Computed values

crystal  space group  system  functional  remark  result
trigonal WMoSe4  P-3m1  +4.5% biaxial strain in the (0001) plane, other dimensions held  PET-OMAD-S+D3(BJ) (machine-learned potential)  -  strain energy 56.29 meV/atom; average of the two in-plane principal stresses (tension taken as positive) 9.731 GPa
AgInAsCl  I212121  -1.5% biaxial strain in the (001) plane  LDA  -  strain energy 1.537 meV/atom; average of the two in-plane principal stresses (tension taken as positive) -0.552 GPa
monoclinic TaNbV2O10  Pm  +1.2% biaxial strain in the (100) plane  r2SCAN  -  strain energy 4.102 meV/atom; average of the two in-plane principal stresses (tension taken as positive) 4.121 GPa
trigonal La5YO9  P3m1  +4.5% shear strain between [0001] and [1-100]  PBE  -  strain energy 6.128 meV/atom; τ 2.725 GPa
Nb2SnMoS8  -  freestanding sheet, +3.2% uniaxial strain along a shortest lattice vector, other dimensions held  PET-OMat-S (machine-learned potential)  -  strain energy 7.427 meV/atom; 2D uniaxial stress σ (positive in tension) 2.225 N/m
HfZrPdPtSi2  Pmc21  +1.6% biaxial strain in the (010) plane, other dimensions held  PBEsol  -  strain energy 10.57 meV/atom; average of the two in-plane principal stresses (tension taken as positive) 6.449 GPa
tetragonal AsF5  I4/m  -0.8% biaxial strain in the (001) plane  PBE+D3  doubtful: it relaxed to a cell whose proportions differ from the given one's by over 8%  strain energy 0.293 meV/atom; average of the two in-plane principal stresses (tension taken as positive) -0.417 GPa
trigonal SnSi3Ge4  P3m1  +1.2% biaxial strain in the (0001) plane  GFN1-xTB (tight binding)  -  strain energy 3.050 meV/atom; average of the two in-plane principal stresses (tension taken as positive) 1.644 GPa
MgZnO2  P4/mmm  -1.5% biaxial strain in the (100) plane  PET-OMat-S (machine-learned potential)  -  strain energy 4.631 meV/atom; average of the two in-plane principal stresses (tension taken as positive) -5.058 GPa
hexagonal TiGeC2  P6_3mc  -0.8% biaxial strain in the (0001) plane  PBEsol  -  strain energy 1.853 meV/atom; average of the two in-plane principal stresses (tension taken as positive) -3.010 GPa
hexagonal MoSiC2  P6_3mc  +1% biaxial strain in the (0001) plane  MACE-MPA-0 (machine-learned potential)  -  strain energy 2.022 meV/atom; average of the two in-plane principal stresses (tension taken as positive) 2.741 GPa
monoclinic MgGeO3  Cm  -0.5% uniaxial strain along [100]  rigid-ion Morse (force field)  -  strain energy 0.111 meV/atom; uniaxial stress σ (positive in tension) -0.656 GPa
tetragonal ZnCdAl  P4mm  -3% uniaxial strain along [110]  PET-OMat-S (machine-learned potential)  -  strain energy 3.051 meV/atom; uniaxial stress σ (positive in tension) -1.755 GPa
SiGe  P21/m  +2% biaxial strain in the (001) plane, other dimensions held  GFN1-xTB (tight binding)  -  strain energy 9.832 meV/atom; average of the two in-plane principal stresses (tension taken as positive) 3.212 GPa
rhombohedral Al5PAs4  R3m  +3% biaxial strain in the (0001) plane  PBE  -  strain energy 19.10 meV/atom; average of the two in-plane principal stresses (tension taken as positive) 4.271 GPa
orthorhombic SrZrO3  Pnma  -2% uniaxial strain along [010]  r2SCAN  -  strain energy 4.545 meV/atom; uniaxial stress σ (positive in tension) -5.127 GPa
rhombohedral Sc4InN5  R-3m  +1.6% biaxial strain in the (0001) plane, other dimensions held  MACE-MPA-0 (machine-learned potential)  -  strain energy 8.962 meV/atom; average of the two in-plane principal stresses (tension taken as positive) 7.380 GPa
GeS2-II  -  -1.5% biaxial strain in the (110) plane  PET-OMAD-S (machine-learned potential)  -  strain energy 1.458 meV/atom; average of the two in-plane principal stresses (tension taken as positive) -0.612 GPa
GeSe  -  sheet, +3% biaxial strain in its plane  LDA  -  strain energy 14.64 meV/atom; average in-plane stress (tensile positive) 1.846 N/m
SnGe3  P3m1  +1.5% shear strain between [1-100] and [11-20]  r²SCAN+rVV10  -  strain energy 0.685 meV/atom; τ 0.605 GPa
HfSe2  -  freestanding sheet, -0.5% biaxial strain in its plane  r²SCAN+SOC  -  strain energy 0.717 meV/atom; average in-plane stress (tensile positive) -0.596 N/m
tetragonal Sn3C2Ge  I-4m2  +1% uniaxial strain along [110]  PBEsol  -  strain energy 0.488 meV/atom; uniaxial stress σ (positive in tension) 1.023 GPa
tetragonal Si2CGe  I-42d  +2% biaxial strain in the (001) plane, other dimensions held  GFN1-xTB (tight binding)  -  strain energy 10.97 meV/atom; average of the two in-plane principal stresses (tension taken as positive) 5.237 GPa
rhombohedral Al2AsP  R3m  +1.5% biaxial strain in the (11-20) plane  GFN1-xTB (tight binding)  -  strain energy 3.957 meV/atom; average of the two in-plane principal stresses (tension taken as positive) 1.934 GPa
C15 NbCo2  Fd-3m  -2% biaxial strain in the (001) plane  PET-MAD-S 1.6 (machine-learned potential)  -  strain energy 10.44 meV/atom; average of the two in-plane principal stresses (tension taken as positive) -6.890 GPa
L12 CuPt3  -  +1.2% shear strain between [110] and [001]  SevenNet-l3i5 (machine-learned potential)  -  strain energy 0.600 meV/atom; τ 1.081 GPa
tetragonal Pb3S2Te  I4/mmm  -1% uniaxial strain along [001]  r²SCAN+rVV10  -  strain energy 1.244 meV/atom; uniaxial stress σ (positive in tension) -1.403 GPa
tetragonal Al4P2AsSb  P-42m  -3.6% uniaxial strain along [110]  LDA  -  strain energy 10.67 meV/atom; uniaxial stress σ (positive in tension) -4.232 GPa
Sn2PtSe6  P-3m1  -2.4% uniaxial strain along [11-20]  LDA  -  strain energy 4.038 meV/atom; uniaxial stress σ (positive in tension) -2.407 GPa
4H-SiC  P6_3mc  +1.6% uniaxial strain along [1-100]  PBE+D3  -  strain energy 3.936 meV/atom; uniaxial stress σ (positive in tension) 7.532 GPa
BiYO2Te  I4mm  +1.6% uniaxial strain along [100]  PBE+D3(BJ)  -  strain energy 2.018 meV/atom; uniaxial stress σ (positive in tension) 2.174 GPa
tetragonal SnGeO2  P4/nmm  +1.5% biaxial strain in the (001) plane  r²SCAN+rVV10  -  strain energy 4.401 meV/atom; average of the two in-plane principal stresses (tension taken as positive) 3.221 GPa